First-principles data

At the r²SCAN+U level, Cu3WO5 (space group #12) shows an E_f of -1.26 eV atom⁻¹.
At the DFT (r2SCAN) level, HfMo3O6 (space group #12) shows an E_f of -2.25 eV atom⁻¹.
At the r²SCAN+rVV10 level, Y2Sc2ZrP3 (space group #11) shows an E_f of -1.23 eV atom⁻¹.
At the r²SCAN+U level, CoFe3V2O10 (space group #5) shows an E_f of -1.91 eV atom⁻¹.
According to DFT (r2SCAN), BaZnPtTe3 (space group #31) has an E_f of -0.91 eV atom⁻¹.
According to r²SCAN+rVV10, BiCuO2F (space group #9) has an E_f of -1.39 eV atom⁻¹.
According to r²SCAN+rVV10, Ni2SbP (space group P21/m) has an E_f of -0.34 eV atom⁻¹.
At the DFT (r2SCAN) level, Sm2MnCo3Si4 (space group #115) shows an E_f of -0.69 eV atom⁻¹.